With r²SCAN, we obtain for a (1 0 3)-oriented T′-Nd2CuO4 surface (top layer half a layer of O, then O and Nd, from the bulk band edges) (remark: 4f levels left out) an ionization potential of 5.51 eV.
Calculations on the (-113) surface of C26H22Bi2Br6S4 [P-1] (ending in Br (out of H4Br) over H, H2S, 4 H (out of H4Br) and 2 C) with r2SCAN+rVV10 yield an outward shift δz of outer Br atoms with respect to mid-slab of -0.09 angstrom.
Calculations on the random-alloy phase of MgSi0.5Ge0.5N2 [Pna21] with HSE06 yield a theoretical band gap with SOC of 4.87 eV, a theoretical minimum vertical gap between the valence and conduction bands of 4.96 eV and a theoretical band gap bowing parameter of 0.38 eV.
With r²SCAN, we obtain for a (1 1 1)-oriented CsCl-type ScRh surface (top layer Rh, then Sc) a vacuum work function of 4.11 eV.
Calculations on Cd-site Li in CdBeS2 [Pna21] with r2SCAN with HSE06 band edges (remark: further charges may be stable) yield an emission FWHM at room temperature for electron capture in charge state 0 of 0.42 eV.
With HSE06, we obtain for a (1 1 0)-oriented YNbO2(SeO3)2 surface [Cmce] (top layer 3 O, then 3 O and OSe, from the bulk band edges) an E_vac − E_CBM of 4.30 eV.
Calculations on Cl on S's site in RbPaS3 [Pm-3m] with HSE06 yield an ε(0/+) − Ev of 1.46 eV and an Ec − ε(0/+) of 0.66 eV.
Calculations on an Al vacancy in ordered In0.25Al0.75Sb [P-43m] with r2SCAN+rVV10 with HSE06 band edges (remark: further charges may be stable) yield an emission FWHM at room temperature for electron capture in charge state -1 of 0.19 eV.
Calculations on a Si–Si defect pair (Si_Hf–Si_Hf) in ordered Hf0.5Zr0.5O2 [Pc] (alloy with ordered site occupancy) with HSE06 (remark: some electrons of Si_Hf–Si_Hf(-2) may be the host's own) yield an ε(2−/0) − Ev of 4.79 eV and an Ec − ε(2−/0) of 0.79 eV.
With r2SCAN+rVV10 with HSE06 band edges, we obtain for Sb-site Cr in rhombohedral SbI3 [R-3] a zero-phonon transition energy for hole capture by the q = -1 defect of 1.44 eV, a relaxation energy for hole capture in charge state -1 of 0.58 eV, an avg. phonon energy (h⁺ capture at q = -1) of 11 meV, a lower bound to the Huang-Rhys S factor for hole capture at a centre in charge state -1 of 53.9, a classical barrier for nonradiative hole capture in charge state -1 of 0.31 eV and a peak emission energy Eem for hole capture at charge -1 (if radiative) of 0.86 eV.
With r2SCAN+rVV10 with HSE06 band edges, we obtain for a native Mg interstitial in ordered Mg0.75Zn0.25Te [P-43m] a number of unpaired electrons in the +2 charge state of 0.00, a number of unpaired electrons in the +1 charge state of 1 and a number of unpaired electrons in the 0 charge state of 0.00.
Calculations on a Pd vacancy in Ca2PdO4 [Pbam] with r2SCAN with HSE06 band edges (remark: further charges may be stable) yield an ε(−/0) − Ev of 0.51 eV, an Ec − ε(−/0) of 1.93 eV, an ε(2−/−) − Ev of 1.65 eV, an Ec − ε(2−/−) of 0.79 eV, an ε(3−/2−) − Ev of 1.97 eV and an Ec − ε(3−/2−) of 0.47 eV.